Computed values

## In$_6$IBr$_5$ (C2/m)
r2SCAN+rVV10 results
occupation n_5s per In atom: 1.8
normalized first moment of the occupied In 5s projected density of states about the VBM: -3.49 eV
occupation n_5p per In atom: 1.0
occupation n_5p per I atom: 5.2
normalized first moment of the occupied I 5p projected density of states about the VBM: -2.92 eV
occupation n_4p per Br atom: 5.3

## BaPdAl4 (Cmcm)
r2SCAN meta-GGA results
occupation n_5p per Ba atom: 5.9
E$_F$-referenced center of mass of the occupied Ba 5p partial DOS: -12.99 eV
occupation n_4d per Pd atom: 9.3
E$_F$-referenced center of mass of the occupied Pd 4d partial DOS: -4.13 eV
occupation n_3p per Al atom: 2.2
E$_F$-referenced center of mass of the occupied Al 3p partial DOS: -2.68 eV

## Pd2RhSn (I-4m2)
r2SCAN meta-GGA results
occupation n_4d per Pd atom: 9.4
E$_F$-referenced center of mass of the occupied Pd 4d partial DOS: -2.84 eV
occupation n_4d per Rh atom: 8.5
E$_F$-referenced center of mass of the occupied Rh 4d partial DOS: -2.20 eV
occupation n_5s per Sn atom: 1.3
E$_F$-referenced center of mass of the occupied Sn 5s partial DOS: -8.25 eV

## La$_3$Sc$_7$Pt$_4$ (C2/m)
r2SCAN meta-GGA results
occupation n_5d per Pt atom: 8.9
E$_F$-referenced center of mass of the occupied Pt 5d partial DOS: -3.70 eV

## Mg$_4$Au$_3$Sn (R$\bar{3}$m)
r2SCAN meta-GGA results
occupation n_5d per Au atom: 9.8
E$_F$-referenced center of mass of the occupied Au 5d partial DOS: -5.07 eV
occupation n_5s per Sn atom: 1.8
E$_F$-referenced center of mass of the occupied Sn 5s partial DOS: -7.64 eV
occupation n_5p per Sn atom: 3.9
E$_F$-referenced center of mass of the occupied Sn 5p partial DOS: -3.13 eV

## La$_3$Ru$_2$In$_2$ (Pnma)
r2SCAN meta-GGA results
occupation n_5s per In atom: 1.1
E$_F$-referenced center of mass of the occupied In 5s partial DOS: -5.62 eV
occupation n_5p per In atom: 2.0
E$_F$-referenced center of mass of the occupied In 5p partial DOS: -1.86 eV

## Ra$_4$PbO$_5$ (I4)
r2SCAN meta-GGA results
occupation n_6s per Pb atom: 1.8
normalized first moment of the occupied Pb 6s projected density of states about the VBM: -6.55 eV
occupation n_6p per Pb atom: 1.4
normalized first moment of the occupied Pb 6p projected density of states about the VBM: -2.11 eV
occupation n_2p per O atom: 5.3
normalized first moment of the occupied O 2p projected density of states about the VBM: -1.27 eV

## Ca$_2$Ag$_3$Al$_2$ (C2/m)
r2SCAN meta-GGA results
occupation n_4d per Ag atom: 9.8
E$_F$-referenced center of mass of the occupied Ag 4d partial DOS: -5.22 eV
occupation n_3p per Al atom: 3.0
E$_F$-referenced center of mass of the occupied Al 3p partial DOS: -2.23 eV